First-principles data

Cu2AgNi3O6 (C2/m) | DFT-r2SCAN (remark: doubtful: the cell and its end members may not have kept one structure) | energy relative to the composition-weighted average of CuNiO2 and AgNiO2 in their C2/m forms: 30.60 meV/atom